rubidium lanthanum hafnium oxide RbLaHf₂O₆ (#123)
functional: PBE
calculated band gap: 3.39 eV

gallium sulfide GaS, 2D sheet, +3.6% biaxial strain in its plane
functional: PET-OMat-S (machine-learned potential)
energy relative to the unstrained cell: 20.61 meV/atom
mean in-plane stress, positive in tension: 2.934 N/m

CSi5 (P-6m2), +0.5% biaxial strain in the (0001) plane
functional: GFN1-xTB (tight binding)
density of states within about 0.4 eV of the Fermi level: 0.133 states/eV per atom
energy relative to the unstrained cell: 0.529 meV/atom
mean in-plane stress, positive in tension: 0.966 GPa

GeSiO4 (Cmmm)
functional: HSE06@PBE
calculated band gap: 5.04 eV

indium gallium selenide In₂GaSe₃, 2D sheet, +0.5% uniaxial strain along a shortest lattice vector
functional: PBEsol
electron affinity: 4.26 eV

CoTi (R-3m)
functional: optB86b-vdW
calculated band gap: 0.00 eV
experiment: CoTi (Pm-3m): band gap = 0 eV (a metal, no gap)

open-framework Si (Si24) (Cmcm)
functional: AM05
calculated band gap: 0.45 eV
experiment: band gap = 1.3 eV (orthorhombic o-Si24 (CAS zeolite type), quasidirect, approximate)

rutile-type CrO₂, started as rutile
functional: HSEsol
net moment: 0.67 μB per atom
experiment: saturation moment per atom = 0.667 μB (0 K)

Cu3Zn (Pmmm)
functional: PBE
remark: doubtful: it includes the strain energy of another functional's geometry
energy of formation: -0.04 eV per atom
experiment: Cu3Zn (phase not stated): formation enthalpy = -30.1 kJ/mol, or -0.0781 eV/atom (298 K)

TiO2 (P6222), -1% biaxial strain in the (10-10) plane
functional: optB88-vdW
mean electron mass: 1.22 electron masses
experiment: unstrained TiO2 (anatase, I41/amd): electron mass = 1 m_e (single crystal)

ordered MoS₀.₅Te₁.₅ (#44), -0.5% biaxial strain in the (010) plane
functional: HSE06
calculated band gap: 1.05 eV

magnesium cadmium zinc selenide Mg₂CdZn₂Se₅ (#160)
functional: rSCAN
remark: doubtful: it includes the strain energy of another functional's geometry
energy of formation: -1.05 eV per atom